First-principles data

Calculations on substitutional aluminum on the beryllium site in chalcopyrite BeGeP2 (1/8 substitution) with GGA-PBEsol yield a substitutional energy of 0.6 eV. Calculations on substitutional yttrium on the barium site in RuNbBa2O6 [Fm-3m] (1/8 substitution) with GGA-PBE yield a substitutional energy of -0.1 eV. Calculations on substitutional iron on the chromium site in L21 Co2CrSi (1/8 substitution) with GGA-PBEsol yield a substitutional energy of -0.2 eV. With MACE-MPA-0+D3(BJ) (machine-learned potential), we obtain for substitutional niobium on the zirconium site in Zr2SrBaO6 [I-42m] (1/8 substitution) a substitutional energy of 2.1 eV. With GGA-PBEsol, we obtain for Al substituting for Cd in cubic perovskite CsCdF3 [Pm-3m] (1 in 7) (remark: doubtful) a substitutional energy of -3.4 eV. Calculations on substitutional zirconium on the tin site in PtSnSe4 [P2/m] (1/4 substitution) with r²SCAN+D3(BJ) yield a substitutional energy of -2.5 eV. With MACE-MPA-0 (machine-learned potential), we obtain for substitutional nitrogen on the oxygen site (site 3 of 3) in low-temperature Li3AsO4 (1/16 substitution) a substitutional energy of 4.9 eV. With PET-OMat-S (machine-learned potential), we obtain for substitutional arsenic on the selenium site (site 2 of 4) in W3NbSe8 [P-6m2] (1/24 substitution) (remark: doubtful: it includes the strain energy of another functional's geometry) a substitutional energy of 1.2 eV. With GGA-PBEsol, we obtain for substitutional phosphorus on the silicon site (site 4 of 6) in Si6Ge5Sn [P3m1] (1/18 substitution) a substitutional energy of -0.1 eV. With PET-OMat-S (machine-learned potential), we obtain for Al substituting for Sc in Sc4InN5 [I4/m] (1 in 12) a substitutional energy of 2.2 eV. With PBE+D2, we obtain for substitutional antimony on the tin site (next to 6 Se) in Sn2SSe3 [P3m1] (1/8 substitution) (remark: doubtful: it includes the strain energy of another functional's geometry) a substitutional energy of 0.9 eV. Calculations on substitutional chlorine on the nitrogen site in MoTaCN [P-6m2] (1/8 substitution) with r²SCAN (remark: doubtful: it includes the strain energy of another functional's geometry) yield a substitutional energy of 0.5 eV. Calculations on substitutional germanium on the indium site in GaInPAs [P3m1] (1/9 substitution) with PET-OMat-S+D3(BJ) (machine-learned potential) yield a substitutional energy of 0.6 eV. Calculations on substitutional silver on the cobalt site in Ni2CoS4 [I4_1/amd] (1/4 substitution) with LAK (remark: doubtful: it includes the strain energy of another functional's geometry) yield a substitutional energy of 0.5 eV. Calculations on Se substituting for S in galena (PbS) [Fm-3m] (1 in 16) with GGA-PBE yield a substitutional energy of 0.0 eV. Calculations on substitutional arsenic on the tellurium site in LiKTe [P4/nmm] ((001)-oriented, in-plane biaxial strain of -1%, 1 of 8 sites doped) with GGA-PBEsol yield a substitutional energy of 2.5 eV.